Mg on Al's site next to S on N's site in wurtzite AlN in P63mc (charge +1, spin 1/2, about Cs symmetry, nucleus: Al with 4 N at 1.87 to 1.90 Å, 4.63 Å from the atom with the most spin, mean of 2 alike) was studied in DD-PBE0 on HSE06 geometries (remark: the isotropic part lacks core polarization), where its ²⁷Al Fermi contact coupling A_iso equals -1.53 MHz and its b(²⁷Al) = (A∥ − A_iso)/2 equals 1.13 MHz.